Calculated properties

* gas-phase dissociative ionization e⁻ + ScCl3(NCMe) → ScCl2(NCMe) + Cl⁺ + 2 e⁻, NCMe: acetonitrile: PBE0-D3(BJ)//ωB97X-D3(BJ) (remark: not checked against measurements) minimum energy thermochemically required for the reaction at 0 K 17.79 eV
* alpha-Si3N4 in No. 159, H replacing N, lattice site of multiplicity 2 and Wyckoff letter a, bonded to 3 Si, bond lengths averaging 1.73 Å: DD-RSH-CAM (remark: the carriers may be the host's own; a charge may not be stable) transition level ε(2-/4-) measured from the VBM 6.46 eV, transition level ε(2-/4-) measured down from the CBM 0.79 eV
* ordered InAs0.25P0.75 in No. 215, W interstitial, ordered alloy: DFT-HSE06 (remark: a lower state may be missing; spin-orbit coupling matters here, and is left out; less sure for a partly filled d or f shell; this method missed its lab check) transition level ε(3+/2+) measured from the VBM 0.39 eV, transition level ε(3+/2+) measured down from the CBM 0.76 eV, transition level ε(2+/+) measured from the VBM 0.76 eV, transition level ε(2+/+) measured down from the CBM 0.39 eV
* freestanding HfO2 membrane with (001) faces and 6 cation layers, derived from the monoclinic P21/c polymorph, each face with 2 extra O in peroxide form per 26 Å² surface cell: r2SCAN+rVV10 (remark: not checked against measurements) specific surface energy (mean of both faces, relative to the crystal and free O2 at 0 K) 2.31 J/m², ΔE vs. bulk m-phase (P21/c) and free O2 at 0 K 632.1 meV per cation, surface peroxide formation energy E_f per extra O atom (bare slab reference, O2 reservoir, negative if favorable) 0.223 eV, unsigned vacuum potential jump ΔV_vac between opposite faces 0.00 eV, change in ionization potential relative to the bare film (from the bulk VBM, averaged over both surfaces) 1.12 eV
* gaseous NiBr(NH2)⁻, doublet, anion of: amidobromonickel: ωB97X-D3(BJ) Hirshfeld charge of the nickel atom -0.13 e, Hirshfeld charge of the bromine atom -0.49 e, Hirshfeld charge on the NH2 ligand -0.38 e, Hirshfeld spin population on the Ni atom 0.91, Hirshfeld spin population on the Br atom 0.03, Hirshfeld spin population ρs(amido) 0.06
* splitting of surface-bound BO into adsorbed boron and oxygen atoms on Al/Co-terminated CoAl(110): harmonic transition-state theory on optB88-vdW//rev-vdW-DF2 (remark: the same calculation in rev-vdW-DF2 missed its lab check on barriers) log10 k_fwd (s⁻¹) at 200 °C -2.9, log10 k_fwd (s⁻¹) at 300 °C -0.3, log10 k_fwd (s⁻¹) at 400 °C 1.5, log10 of the backward rate constant in site⁻¹ s⁻¹ at 300 °C and unit coverages 5.9
* Si0.5Ge0.5(100)-(2×1), with one H on each dimer atom, after replacing 3.3 H per nm² by F, removal of one surface atom as GeF4(g), A = 1.23 nm² per surface cell: rev-vdW-DF2//r2SCAN+rVV10 (remark: not checked against measurements; an upper bound; one random arrangement of the alloy) E_removal (easiest site found, any ligands from the surface) 8.73 eV
* non-crystalline Ga-Zn oxide of metal composition Ga:Zn = 1:1, O atom (bonded to 1 Ga and 3 Zn; 2.77 Å from the defect) at an O vacancy (charge 0; the missing O was bonded to 1 Ga and 3 Zn; nearest metals Ga at 1.6 Å, Zn at 1.8 Å, Zn at 2.5 Å, Zn at 2.7 Å and Ga at 3.6 Å): DFT-r2SCAN (remark: not checked against measurements; a learned potential made the glass; with the core hole its sign may differ) O 1s BE shift (initial state only) vs. mean O BE of the defect-free film 0.21 eV, defect-induced initial-state shift in the O 1s binding energy of the same atom 0.10 eV
* Ir(111)-(2×2) with 0.25 ML of O in fcc sites, I atom (bonded to 3 Ir of the surface) of reacted HfI4 (split into HfI3 (on Ir and O) and I (on Ir)), surface concentration Γ = 0.98 nm⁻²: RPBE ΔSCF on r2SCAN+rVV10 geometries (remark: its lab check passed, but had no case like this; other products may be lower) I 3d5/2 core-level binding energy relative to EF (calibrated against one experimental peak) 619.82 eV
* RhAl intermetallic in No. 221, C interstitial: RPBE + defect scattering theory (remark: not checked against measurements) residual resistivity per atomic percent in the dilute limit 34.4 μΩ cm per at.%
* gaseous RuCl(CO)4⁺, cation of: tetracarbonylchlororuthenium: ωB97M-V//ωB97X-D3(BJ) spin multiplicity of the ground state 1
* α-cristobalite SiO2(101) with 4.9 single silanols per nm², Zr atom (in Cl3H2HfO3Zr; bonded to 3 O, and to 2 O of the surface) of the adsorbed product of the step Zr-O-H* + HfCl4 → Zr-O-HfCl3* + HCl (earlier: ZrCl4 binds at O-H and loses Cl as HCl, then H2O replaces the grafted group's Cl with OH, releasing HCl (three times)), coverage 0.61 per nm²: HSE06 ΔSCF on r2SCAN+rVV10 geometries (remark: not checked against measurements; the product may have lower forms; less sure for a transition metal in a compound) Zr 3d5/2 CLS relative to Zr coordinated to 4 Cl in an isolated ZrCl4 molecule -0.80 eV